Compound  System  Theory  Remark  b(⁹¹Zr) (axial hf coupling, A∥ = a + 2b) [MHz]
monoclinic ZrO2  Nb-vacancy pair (NbZr–VO), charge -1, spin 1, on the O site with 4 Zr at a mean 2.21 Å, about C1 symmetry, nucleus: Zr with 6 O at 2.08 to 2.20 Å, 3.31 Å from the atom with the most spin  PBEsol on HSE06 geometries  hardly checked against measurements for such a metal; the isotropic part lacks core polarization  1.53